DFT results

| Formula | Symmetry | Case | Method | Calculated direct gap Eg,dir [eV] |
|---|---|---|---|---|
| Bi3As5O12 | P1, triclinic | - | r²SCAN+D3(BJ) | 3.049 |
| Li2CdZnP2 | R3m, rhombohedral | biaxial ε∥ = -2%, (0001) plane | rSCAN | 1.530 |
| In2GaAs3 | I-4m2, tetragonal | biaxial ε∥ = -0.8%, (001) plane | hybrid DFT (HSE06) | 0.368 |
| BaGa2SnO6 | R32, rhombohedral | - | r²SCAN+rVV10 | 0.409 |
| Na3Ba3BiP2 | P-6 | +1.8% shear strain between [0001] and [11-20] | HSE06@PBE | 1.114 |
| Ba3O2Se | P-3m1, trigonal | - | GW (G0W0 from PBE) | 3.062 |
| Ba2ZrTiO6 | P4mm | - | BLYP | 2.529 |
| Y2HfTiO7 | Cm | -3% biaxial strain in the (010) plane, other dimensions held | HSE03 | 5.754 |